Formula, Space group, Case, Theory, Remark, Result
monoclinic HfO2, -, "Tc on Hf's site, charge 0, spin 3/2, about C1 symmetry", r2SCAN on HSE06 geometries, -, net spin on all the Hf atoms 0.06 electrons; net spin on all the O atoms 0.55 electrons; net spin on all the Tc atoms 2.39 electrons
"Hf0.25Zr0.75O2 in the tetragonal P42/nmc structure with Y replacing 12.5% of the cations, charge-balanced by vacancies on 3.12% of the O sites", -, "fully relaxed, single Zr21Hf7Y4O62 SQS", LDA, the same calculation in r2SCAN+rVV10 missed its lab check; a more distorted form of the stress-free polar phase is lower, energy relative to the polar Pca21 phase -62.2 meV per formula unit
"initially bare amorphous InGaZnO4, then modified (added HF: 3.4 per nm²)", -, "recoil ejection of InF from the surface, kick along the outward normal to the group InF as a whole, which has 4 In-O bonds to the surface and whose In lies 1.92 Å below the highest atom, 1.16 nm² cell at 0 K, one trajectory after a recoil of 13.99 eV, the departing fragment being the kicked atoms with any ligands that hung on them, less any that have broken away", r2SCAN molecular dynamics, a learned potential made the glass, magnetic moment within the departing fragment's atomic spheres (at 11.8 fs) 0.00 μB; magnetic moment within the departing fragment's atomic spheres (at 23.8 fs) 0.00 μB; magnetic moment within the departing fragment's atomic spheres (at 37.3 fs) 0.00 μB; magnetic moment within the departing fragment's atomic spheres (at 53.8 fs) 0.00 μB; magnetic moment within the departing fragment's atomic spheres (at 70.3 fs) 0.19 μB; magnetic moment within the departing fragment's atomic spheres (at 92.8 fs) 0.30 μB
"O/Ir(111) at θ = 1/4 ML, fcc hollow sites, (2×2)", -, "band of the bend of CH bonded to two C and Pt (mixed with the rock of CH3 bonded to Pt; the 6th highest in wavenumber of 6 such; 3 modes per cell) at the reacting site after the step Pt(MeCp)Me3 → C9H15Pt* + H* (Pt(MeCp)Me3 dissociates at a C-H bond of the ring's methyl), cell area 1.0 nm²", PBEsol, such values missed their lab check in r2SCAN+rVV10; the product may have lower forms, harmonic wavenumber (intensity-weighted mean) 811 cm-1
vapor-phase ligand metathesis of InH2F with SiH4 giving InH3 and SiH3F, -, -, PW6B95-D3(BJ)//ωB97X-D3(BJ), not checked against measurements, reaction enthalpy at 298 K -43.8 kJ/mol
gas-phase reaction TaCl5(PH3) → TaCl5 + PH3, -, -, a collision-limit estimate on ωB97M-V//PBE0-D3(BJ), not checked against measurements, log10 of an upper bound on the high-pressure rate constant in s⁻¹ (200 °C) 10.5; log10 of an upper bound on the high-pressure rate constant in s⁻¹ (300 °C) 11.6; log10 of an upper bound on the high-pressure rate constant in s⁻¹ (400 °C) 12.4
cubic Mg3CdTe4 (magnesium cadmium telluride), "P-43m, #215", "antimony atom occupying a magnesium lattice site (SbMg), alloy with ordered site occupancies", HSE06, -, zero phonon line (hole capture at charge 0) 1.73 eV; relaxation energy (hole capture at charge 0) 0.82 eV; mean phonon energy (hole capture at charge 0) 12 meV; lower bound on the Huang Rhys factor (hole capture at charge 0) 67.7; classical barrier to nonradiative capture (hole capture at charge 0) 0.26 eV; emission peak if radiative (hole capture at charge 0) 0.92 eV
diffusion of the pair of substitutional P and a vacancy on Cu sites along the (112)[1-10] symmetric tilt grain boundary in θ-CuAl2, -, -, PBEsol, "not checked against measurements; the defect's lowest form includes an antisite, and might come apart", segregation energy from the same defect in bulk CuAl2 (negative if bound) -0.55 eV